With RPBE//r2SCAN+rVV10, we obtain for the reaction O-SiH3* + H2Se → O-SiH2(SeH)* + H2 (co-reactant's ligand exchange; following O-H* + SiH3(NiPr2) → O-SiH3* + HNiPr2; the grafted Si is bonded to one O of the surface) on (101)-oriented alpha-cristobalite SiO$_2$ with a silanol number of 4.9 OH/nm2 (all single silanols) (simulation box cross-sectional area: 1.63 nm2) (remark: r2SCAN+rVV10 missed its lab check on barriers) a barrier height ΔE‡ referenced to the adsorbed reactant state of 1.67 eV, a TS energy relative to isolated reactants of 1.64 eV and a reverse barrier height measured from the adsorbed product state of 2.15 eV.

With optB88-vdW//rev-vdW-DF2, we obtain for the reaction Al(CH3)3* → Al(CH3)2* + CH3* on Al-terminated γ-TiAl(110) precovered with 8.8 CH3 per nm² (1.37 nm² cell) (remark: the same calculation in rev-vdW-DF2 missed its lab check on clean surfaces' barriers; the surface itself rearranges; an adsorbed state may be short-lived; it may split as it lands; the layer has a lower arrangement that the search missed; the saddle has no imaginary mode on a rigid slab; the layer rearranges into a higher form than its reference, and a lower one may exist; the search may have missed a lower arrangement of the layer; may include a further rebuilding of the surface; the layer is metastable) a reaction barrier measured from the adsorbed reactant of 2.50 eV.

With r2SCAN on r2SCAN+rVV10 geometries, we obtain for a free-standing HfO$_2$ slab (parent phase: tetragonal P42/nmc, orientation: (100), cation layers: 8) (indexing cell 3.6 Å × 3.6 Å × 5.2 Å, H$_2$O uptake of 4 per 37 Å² per side) (remark: not checked against measurements; it may have no barrier to the lower form; only metastable) an energy with respect to the bulk monoclinic (P21/c) phase and isolated H$_2$O at 0 K of -9.4 meV per cation.

With r2SCAN+rVV10, we obtain for BMe3 adsorbed on bare monoclinic ZrO2(-111) (adsorbed without dissociation, 0.75/nm²) a d$_{min}$(C_ads-Zr_surf) of 2.66 Å, a d$_{min}$(B_ads-O_surf) of 1.58 Å, a maximum adsorption-induced B–C bond length change of 0.074 Å and a maximum adsorption-induced C–H bond length change of 0.017 Å.

With rev-vdW-DF2, we obtain for an ordered monolayer of the phosphonic acid C10H6F17O3P (R-PO(OH)2 → RPO3* + H2, R = 1H,1H,2H,2H-perfluorodecyl) on clean NiAl(110) (surface density 2.89 molecules per nm², 1 in each cell) (remark: this kind of calculation missed its lab check) a coating thickness t (highest atom of the surface before coating to highest atom of the monolayer, H ignored) of 12.9 Å.

Calculations on the reaction WOCl4* → WCl4* + O* on Si-terminated tetragonal WSi2(112) precovered with 12.1 O per nm² (1.24 nm² cell) with optB88-vdW//rev-vdW-DF2 (remark: the same calculation in rev-vdW-DF2 missed its lab check on clean surfaces' barriers; the barrier may be far too high, as the path may not begin at the reactant's lowest pose; the surface itself rearranges; the layer rearranges into a higher form than its reference, and a lower one may exist; may include a further rebuilding of the surface) yield an E$_{TS}$ − E(gas-phase reactant) of 0.67 eV.

With PBEsol, we obtain for a Sr dopant on an In site in ZB indium phosphide (in the q = -1 charge state) a Sr–P distance to the 4 nearest P neighbors of 2.81 Å and a Sr–P stretching force constant for the 4 nearest P neighbors of 5.1 eV/Å².

With r2SCAN, we obtain for a Ga atom (with a share of the trapped electrons; neighbours O at 1.94, 1.95 and 1.97 Å; nearest metal Zn at 2.44 Å; 1.47 Å from the defect) at an O vacancy with one H 3.4 Å away (charge -1; as H on metal; the missing O was bonded to 3 In and 1 Ga; the metals nearest to the vacant site are Ga at 1.5 Å, Zn at 1.9 Å, Ga at 2.2 Å, Zn at 3.2 Å and Ga at 3.3 Å) in InGaZnO$_4$ with an amorphous structure (remark: such values missed their lab check; a learned potential made the glass; metals trap two of the electrons, and in HSE06 such forms are almost never as stable as charge +1; the sign means little, as η is near 1) a nuclear quadrupole coupling constant C_Q of ⁷¹Ga of 15.6 MHz and a η (EFG) of 0.88.

Calculations on an In atom (bonded to 6 O; 2.98 Å from the defect) at interstitial H (charge +1; as a hydroxyl; nearest metals In at 2.4 Å, In at 2.4 Å, In at 2.7 Å, Ga at 2.7 Å and Ga at 2.9 Å) in amorphous indium-gallium oxide (2:1 In:Ga) with HSE06 on r2SCAN geometries (remark: such values missed their lab check, which had only other elements; a learned potential made the glass) yield a QCC C_Q for In-115 of 130 MHz.

Calculations on Si on La's site next to interstitial H in hexagonal La2O3 [P-3m1] (charge +2, atom: O with 5 La at 2.40 to 2.79 Å, 3.7 Å from the defect) with r2SCAN ΔSCF (remark: such values missed their lab check) yield an O 1s binding energy shift with respect to the corresponding site in the pristine bulk of -0.08 eV, an O 1s core-level shift with respect to the site-averaged pristine bulk value of -0.34 eV, an initial-state term of ΔE$_B$(O 1s) (defective minus perfect crystal, same site) of -0.17 eV and a final-state term of the O 1s CLS (referenced to the equivalent site in the defect-free bulk) of 0.09 eV.

With harmonic transition-state theory on rev-vdW-DF2, we obtain for the reaction Ru(acac)2(CO)2* → Ru(CH3C(O)CC(CH3)O)(acac)(CO)2* + H* on Al-terminated RuAl(100) precovered with 1.9 CH3CH(CH2)CH3 per nm² (1.61 nm² cell, acac: acetylacetonate) (remark: this method missed its lab check on clean surfaces' barriers; any barrier to entering the layer is left out; may be too fast, as any rise to the separated fragments isn't counted) a log10 of the reactive sticking coefficient at 300 °C, neglecting site blocking by the layer of 0.0.

Calculations on an individual Pd atom on an uncovered GaAs(110) substrate with transition-state theory on PBEsol with r2SCAN+rVV10's prefactor (remark: the same calculation in r2SCAN+rVV10 missed its lab check on barriers; it lies within the top layers, so is no ordinary adatom; the saddle lies beneath the surface) yield a jump rate per path in the next-easiest direction after the easiest at 25 °C of 1.6e-05 s⁻¹, a jump rate per path in the next-easiest direction after the easiest at 100 °C of 0.039 s⁻¹, a jump rate per path in the next-easiest direction after the easiest at 250 °C of 290 s⁻¹ and a jump rate per path in the next-easiest direction after the easiest at 400 °C of 41000 s⁻¹.

With PBEsol, we obtain for the band of the O-H stretch of weakly hydrogen-bonded OH bonded to two Ir (one mode per cell) at the reacting site after the step H2O → OH* + H* (H2O dissociates at a bond to H) on bare Ir(111) surface (computational cell 1.0 nm² in area) (remark: not checked against measurements; the product may have lower forms) an IR intensity per cell with the field normal to the surface of 3.0 km/mol.

Calculations on a surface N atom (bonded to 5 Ta, and to Si of the adsorbate; 0.6 Å below the adsorbate-free surface's top heavy atom) beside intact adsorbed SiH3(NiPr2) on TaN(100) (cubic, clean, distorted) (at a coverage of 0.65/nm²) with RPBE ΔSCF on r2SCAN+rVV10 geometries (remark: its lab check passed, but had no case like this; the thin slab distorts; the surface is metastable, as it has a lower form; the slab is probably too thin, so it may be 0.4 eV off; at best metastable, as a reacted form is lower) yield a N 1s binding energy (referenced to the Fermi level, calibrated to one measured line) of 397.87 eV and a nitrogen 1s core-electron binding energy shift (ΔCEBE) from the same level in the substrate of -0.58 eV.

Calculations on a Si atom (bonded to 1 H at 1.70 Å and 4 Si at 2.34 to 2.52 Å; bonded to the added H; 7.0 Å into the Si from the interface) at interstitial H (charge -1; 8.4 Å into the Si from the interface) in a stack of SiO$_2$ on (110) silicon with r2SCAN ΔSCF on HSE06 geometries (remark: atoms' shifts narrowly missed their lab check; one small model of the interface; the frozen core made Si's shifts 12% too large in test molecules) yield a Si 2p binding energy shift with respect to the average in the interior of defect-free silicon of -0.46 eV.

Calculations on a neutral Cd atom on In's site in InP(001)-(2×2), H-covered (one H atom per surface dimer, 1.39 nm² supercell) with r2SCAN+rVV10 yield a mean Cd–host bond distance with Cd in the 2nd atomic layer of 2.62 Å, a mean Cd-host bond length, fourth atomic layer of 2.60 Å, a mean Cd-host bond distance (Cd in the 6th atomic layer) of 2.55 Å, a mean length of the Cd atom's bonds to the host (in the eighth atomic layer) of 2.56 Å and a mean length of the Cd atom's bonds to the host (in the tenth atomic layer) of 2.55 Å.

With rev-vdW-DF2, we obtain for an ordered monolayer of the amine C18H39N (R-NH2 → RNH2*, R = octadecyl) on pristine Cu(110) (surface density 5.58 molecules per nm², 1 in each cell) (remark: not checked against measurements; a thicker slab binds a little more weakly) a per-molecule reaction energy ΔE$_r$ (from the uncoated surface and gaseous reactant, ΔE$_r$ < 0 favorable) of -2.12 eV and a ΔE$_{rxn}$ per unit area (vs uncoated surface + gas, negative if exothermic) of -11.8 eV/nm².

With ωB97M-V//ωB97X-D3(BJ), we obtain for the metathesis reaction RhF$_6$ + BCl$_3$ → RhClF$_5$ + BCl$_2$F in the gas phase an Eckart tunneling coefficient of the highest-lying transition state at 100 °C of 1, an Eckart tunneling coefficient of the highest-lying transition state at 200 °C of 1, an Eckart tunneling coefficient of the highest-lying transition state at 300 °C of 1 and an Eckart tunneling coefficient of the highest-lying transition state at 400 °C of 1.

With harmonic transition-state theory on rev-vdW-DF2, we obtain for Br transfer to the surface (TaBr$_5$* → TaBr$_4$* + Br*) on the Al-terminated Al$_3$Ta(110) slab with a preadsorbed H layer of 17.2 atoms nm⁻² (slab area 1.4 × 10⁻¹⁴ cm² per cell) (remark: this method missed its lab check on clean surfaces' barriers; the surface itself rearranges; the layer rearranges into a higher form than its reference, and a lower one may exist; it may split as it lands; the saddle has no imaginary mode on a rigid slab; the search may have missed a lower arrangement of the layer; may include a further rebuilding of the surface; the saddle is mainly another motion than the bond's breaking; may be too fast, as any rise to the separated fragments isn't counted) a log10(k$_1$/s⁻¹), forward step, T = 200 °C of 10.0, a log10(k$_1$/s⁻¹), forward step, T = 300 °C of 10.4 and a log10(k$_1$/s⁻¹), forward step, T = 400 °C of 10.7.

Calculations on Ti on Al's site next to Zn on Al's site in wurtzite AlN [P63mc] (charge +1, spin 1/2, about Cs symmetry, nucleus: Zn with 4 N at 1.95 to 2.21 Å, part of the defect, 2.21 Å from the atom with the most spin) with PBEsol on HSE06 geometries yield a C$_Q$(⁶⁷Zn) of 40.4 MHz and a spin density integrated over the atom's Voronoi cell of 0.060 electrons.

Calculations on the decomposition of SiH$_3$CH$_3$* to CH$_3$* + SiH$_3$* on Si-terminated TaSi$_2$(10-12) with an overlayer of 11.8 Si atoms nm⁻² (slab area 1.53 × 10⁻¹⁴ cm² per cell) with rev-vdW-DF2 (remark: this method missed its lab check on clean surfaces' barriers; the clean surface's value is doubtful) yield a ΔE$_a$,app (covered − clean), with gas-phase reference states of 0.78 eV.

Calculations on a Si vacancy defect complexed with an As dopant on a Si site in 4H-silicon carbide (Si h site and Si k site, spin polarization 1 μB at q=-2, 0 μB at q=-3, metastable atomic arrangement at q=-2) with r2SCAN (remark: such barriers missed their lab check, and real ones can be far lower) yield a classical electron capture barrier at charge -2 from the configuration coordinate diagram of 0.01 eV and a Marcus barrier height for electron trapping at the defect with charge -2 of 0.01 eV.

With r2SCAN ΔSCF on r2SCAN+rVV10 geometries, we obtain for a C atom (bonded to H and 2 C, and to Rh of the surface; one of 3 alike) of intact adsorbed Ru(EtCp)2 on pristine Rh(111) (at a coverage of 1.01/nm²) (remark: its lab check passed, but had no case like this; partly dissociated, with a bond stretched by over 18%) a C 1s binding energy (referenced to the Fermi level, calibrated to one measured line) of 284.13 eV.

Calculations on an O atom (bonded to 1 In and 2 Ga; 3.83 Å from the defect) at interstitial H (charge -1; as H on metal; nearest metals Ga at 1.8 Å, In at 2.0 Å, In at 2.7 Å, Ga at 3.2 Å and In at 3.4 Å) in amorphous indium-gallium oxide (1:2 In:Ga) with r2SCAN (remark: not checked against measurements; a learned potential made the glass; usually not the lowest form at this charge; without the cell's charged background, about 0.2 eV higher per unit of positive charge; with the core hole its sign may differ) yield an initial-state ΔBE(O 1s) vs. the O mean in the defect-free film of -0.38 eV and a change in the atom's initial-state O 1s binding energy on introducing the defect of -0.04 eV.

With HSE06, we obtain for Pt on Si's site next to Sn on Si's site in diamond cubic Si [Fd-3m] (charge +1, spin 1/2, about Cs symmetry, nucleus: Si with 3 Si at 2.34 to 2.36 Å and 1 Pt at 2.35 Å, with the most spin) (remark: the isotropic part lacks core polarization) an isotropic hyperfine interaction with the ²⁹Si nucleus of -64.3 MHz and a silicon-29 dipolar hyperfine coupling constant (A∥ − A$_{iso}$)/2 of -27.4 MHz.

Calculations on Ru randomly substituted for Cu in copper dialuminide [I4/mcm, no. 140] (concentration 9% on the copper sublattice, 2.9 per 100 sites overall) with r2SCAN on PBEsol geometries yield an electronic density of states at the Fermi energy, N(E$_F$) of 0.32 states/(eV atom).

With DD-r2SCAN, we obtain for an O vacancy defect complexed with a Be dopant on a Ga site in β-gallium oxide (6 O around the Ga site (mean 2.00 Å) and 3 Ga around the O site (mean 1.87 Å), M = 1 μ_B for charge 0, 0 μ_B for charge -1, charge 0 in its metastable form) (remark: one charge is never the lowest (negative U); such values missed their lab check) an emission FWHM at 0 K for electron capture in charge state 0 of 0.56 eV.

With r2SCAN, we obtain for a Ga atom (bonded to 4 O; 3.72 Å from the defect) at an O vacancy holding one H (charge +1; as H on metal; the missing O was bonded to 1 Ga and 2 Zn; nearest metals Ga at 1.8 Å, Zn at 2.1 Å, Zn at 2.8 Å, Zn at 3.2 Å and Zn at 3.3 Å) in a-In–Ga–Zn–O with cation ratio In:Ga:Zn = 1:1:4 (remark: not checked against measurements; a learned potential made the glass; without the cell's charged background, about 0.2 eV higher per unit of positive charge; with the core hole its sign may differ) an initial-state ΔBE(Ga 1s) vs. the Ga mean in the defect-free film of 0.50 eV and a change in the atom's initial-state Ga 1s binding energy on introducing the defect of 0.33 eV.

With r2SCAN+rVV10, we obtain for the band of the C-C stretch of CH bonded to two C and Ru (mixed with the bend of CH bonded to two C and Ru; the 4th highest in wavenumber of 4 such; one mode per cell) at the reacting site after the step C5H5* → C5H4* + H* (earlier: Cp is adsorbed alone) on bare Ru(0001) surface (computational cell 1.0 nm² in area) (remark: such values missed their lab check in r2SCAN+rVV10; the product may have lower forms) a wave number (harmonic) of 945 1/cm.

Calculations on Li in an interstitial position complexed with a Cu dopant on a Zn site in wurtzite zinc oxide [P6$_3$mc, no. 186] (charge 0, Cs symmetry, local vibrational mode: the highest of 7, mostly of atoms other than the defect's Li) with r2SCAN (remark: its lab check passed, but had no case like this) yield a wave number within the harmonic approximation of 673 1/cm and an ω$_{harm}$ (¹⁶O → ¹⁸O at a nearby O) of 655 1/cm.

Calculations on Si$_3$H$_8$ on Ni/Si-terminated NiSi(111) + 1.9 Me-amd/nm² precoverage (1.54 nm² cell, Me-amd: N,N'-dimethylacetamidinate) with rev-vdW-DF2 (remark: the layer rearranges into a higher form than its reference, and a lower one may exist; an adsorbed state may be short-lived; it may split as it lands; the search may have missed a lower arrangement of the layer) yield a longest Si–H bond in the adsorbed species of 1.51 Å and a maximum Si-Si bond length within the adsorbate of 2.36 Å.

With PBE0-D3(BJ)/SMD//B3LYP-D4 with no outer waters, we obtain for the aqueous conversion of [Cr(C6H4O2)2(H2O)2]⁻ (octahedral, quartet, ligand bound by 4 phenolic O) to [Cr(C6H4O2)(C6H5O2)(OH)(H2O)2]⁻ (octahedral, quartet, ligand bound by 3 phenolic O, protonated at phenolic O) (balanced by liquid water; ligand, in any protonation state: catecholate) (remark: not checked against measurements) a standard ΔG at 25 °C of 33.4 kJ mol⁻¹.